Q: What does vdW-DF-cx give for the (110) face of Ag$_2$Sc (I4/mmm) (12.6 Å thick)?
A: The workfunction is 3.75 eV.

Experiment gives ZrN (Fm-3m) a work function of 3.9 eV.
Task: estimate the PBEsol result for the (001) face of rock-salt zirconium nitride (Fm$\bar{3}$m) (6.8 Å thick).
Answer: workfunction 2.24 eV

Task: estimate the AM05 result for the (110) surface of SrCaN (P2/m) (12.6 Å film).
Answer: workfunction 0.74 eV

Task: estimate the PBEsol result for the (11$\bar{2}$0) face of ordered Zr$_{0.5}$Ti$_{0.5}$C (R$\bar{3}$m) (9.6 Å thick).
Answer: workfunction 3.51 eV